Simulation summary

Calculations on Ba3Sr4O7 (Immm) (-3.6% uniaxial strain along [001]) with optB88-vdW yield an energy relative to the unstrained cell of 9.961 meV/atom and a uniaxial stress, positive in tension of -4.642 GPa.

With r2SCAN meta-GGA, we obtain for AuGaSe2 (P42/m) (-1% biaxial strain in the (110) plane) an energy relative to the unstrained cell of 0.661 meV/atom and a mean in-plane stress, positive in tension of -0.349 GPa.

Calculations on MgZn₂N₂ (P3̄m1) (biaxially strained by +2% in the (0001) plane) with DFT (PBEsol) yield an energy relative to the unstrained cell of 6.716 meV/atom and a mean in-plane stress, positive in tension of 5.456 GPa.

With r2SCAN meta-GGA, we obtain for Al4P3Sb (R3m) (+2.4% uniaxial strain along [0001], other dimensions held) an energy relative to the unstrained cell of 6.371 meV/atom and a uniaxial stress, positive in tension of 3.729 GPa.